Calculations on SiH3SiH* → SiH3* + SiH* on the Ni/Si-terminated NiSi(010) surface (b < a < c) with rev-vdW-DF2 (remark: this method missed its lab check; the saddle has no imaginary mode on a rigid slab; the saddle is mainly another motion than the bond's breaking) yield a forward activation barrier from the adsorbed reactant of 0.48 eV.